Crystal  Space group  System  Method  Substitution energy [eV]
hafnium zirconium tin selenide HfZr2SnSe8  P-3m1  Pb on the Sn site, substituted fraction x = 1/4  r²SCAN+D3(BJ)  1.07